First-principles data

In3AlO6 (Cm) by PBEsol => mass density 6.393 g/cm^3, mean NN distance 1.992 Å, a-axis lattice constant 11.77 Å, unit-cell parameter b 3.196 Å, unit cell dimension c 6.662 Å, lattice parameter β (conventional cell) 104.4 °
Ni4SiGeO8 (F-43m, No. 216) by PBEsol => mass density 5.764 g/cm^3, mean NN distance 1.812 Å, a-axis lattice constant 8.113 Å, average nearest-neighbor distance around Ge (CN = 4) 1.791 Å, average nearest-neighbor distance around Si (CN = 4) 1.668 Å
NaLiNb4O10 (C2/m) by PBEsol => mass density 4.828 g/cm^3, mean NN distance 2.067 Å, a-axis lattice constant 8.099 Å, unit-cell parameter b 7.793 Å, unit cell dimension c 6.447 Å, lattice parameter β (conventional cell) 108.3 °
VNbO5 (C2/m, No. 12) by r²SCAN => mass density 4.118 g/cm^3, mean NN distance 1.782 Å, a-axis lattice constant 7.507 Å, unit-cell parameter b 7.326 Å, unit cell dimension c 6.874 Å, lattice parameter β (conventional cell) 107.2 °
ZrSnO4 (Pmma, No. 51) by r²SCAN => mass density 3.679 g/cm^3, mean NN distance 1.978 Å, a-axis lattice constant 4.014 Å, unit-cell parameter b 6.495 Å, unit cell dimension c 9.484 Å, average nearest-neighbor distance around Zr (CN = 5) 2.037 Å
La3Y3TaNbO14 (P1) by r²SCAN => mass density 6.361 g/cm^3, mean NN distance 2.106 Å, a-axis lattice constant 6.543 Å, unit-cell parameter b 6.573 Å, unit cell dimension c 7.646 Å, average nearest-neighbor distance around Ta (CN = 6) 1.989 Å
Si7GeC3Sn3 (Cm) by PBE => mass density 4.249 g/cm^3, mean NN distance 2.112 Å, a-axis lattice constant 16.69 Å, unit-cell parameter b 3.716 Å, unit cell dimension c 8.966 Å, lattice parameter β (conventional cell) 111.6 °
Sn4Se7S (R3m, No. 160) by PBE => mass density 5.291 g/cm^3, mean NN distance 2.707 Å, a-axis lattice constant 7.744 Å, unit cell dimension c 19.21 Å, average nearest-neighbor distance around S (CN = 3) 2.631 Å, average nearest-neighbor distance around Se (CN = 3) 2.748 Å
BeCd2 (C2/c) by PBEsol => mass density 7.703 g/cm^3, mean NN distance 2.553 Å, a-axis lattice constant 7.635 Å, unit-cell parameter b 6.390 Å, unit cell dimension c 5.152 Å, lattice parameter β (conventional cell) 126.7 °
SiGe (P63mc, No. 186) by PBE => mass density 3.815 g/cm^3, mean NN distance 2.420 Å, a-axis lattice constant 3.951 Å, unit cell dimension c 12.97 Å, average nearest-neighbor distance around Ge (CN = 4) 2.424 Å
MoWCr2Si8 (P-1, No. 2) by PBEsol => mass density 6.725 g/cm^3, mean NN distance 2.519 Å, a-axis lattice constant 4.425 Å, unit-cell parameter b 6.257 Å, unit cell dimension c 6.266 Å, average nearest-neighbor distance around W (CN = 10) 2.580 Å
La4Mn3FeSi4 (I-42m, No. 121) by PBEsol => mass density 6.280 g/cm^3, mean NN distance 2.569 Å, a-axis lattice constant 5.753 Å, unit cell dimension c 14.20 Å, average nearest-neighbor distance around Fe (CN = 4) 2.326 Å, average nearest-neighbor distance around Mn (CN = 4) 2.369 Å
Al3InGa2As6 (P1, No. 1) by PBE => mass density 4.439 g/cm^3, mean NN distance 2.490 Å, a-axis lattice constant 7.882 Å, unit-cell parameter b 8.197 Å, unit cell dimension c 10.61 Å, average nearest-neighbor distance around In (CN = 4) 2.637 Å
Si3Ge (P-4m2, No. 115) by r²SCAN => mass density 3.127 g/cm^3, mean NN distance 2.374 Å, average nearest-neighbor distance around Si (CN = 4) 2.377 Å, average nearest-neighbor distance around Ge (CN = 4) 2.399 Å
ScHf2Zr2AlN2 (P3m1, No. 156) by PBEsol => mass density 7.968 g/cm^3, mean NN distance 2.447 Å, a-axis lattice constant 3.215 Å, unit cell dimension c 14.89 Å, average nearest-neighbor distance around Hf (CN = 3) 2.230 Å, average nearest-neighbor distance around Zr (CN = 3) 2.256 Å
Ni2CuTe4 (Fd-3m, No. 227) by PBEsol => mass density 7.429 g/cm^3, mean NN distance 2.541 Å, a-axis lattice constant 10.73 Å, average nearest-neighbor distance around Cu (CN = 4) 2.529 Å